crystal  symmetry  case  functional  result
Cs3FrBr4Cl4  Amm2  -  r2SCAN meta-GGA  average electronic part of the relative permittivity 3.045; static refractive index n(0) averaged over directions 1.745
ZnRbP  P4/nmm  -  optPBE-vdW  bulk modulus B_0 26 GPa
KNaO6At2  R3  -  DFT (PBEsol)  hole conductivity effective mass (directional harmonic mean) 0.161 m₀; isotropic shear modulus μ (Hill approximation) 27.18 GPa; Hill-averaged Young's modulus 68.91 GPa; highest phonon frequency at q = 0 for the cell used in the calculation 680.5 cm^-1; energy relative to the composition-weighted average of KO3At and NaO3At in their R3c forms 12.52 meV per atom; polycrystalline Poisson's ratio ν (Hill average) 0.268
YLaSeTe  R3m  -  vdW-DF3-opt2  formation enthalpy -1.73 eV/atom
SnNi4SiO8  F-43m  at 2 GPa  DD-r2SCANH  magnetic moment 0.57 μB per atom
MgNa2SiTe4  I-42m  -  DFT (PBEsol)  c13 13.18 GPa; c33 63.38 GPa; c44 9.62 GPa; polycrystalline Poisson's ratio ν (Hill average) 0.330
Ba2SeS2  C2/m  -  DFT (PBEsol)  bulk modulus B_0 44 GPa
KSnSe3  P-1  -  DFT-LDA  formation enthalpy -0.61 eV/atom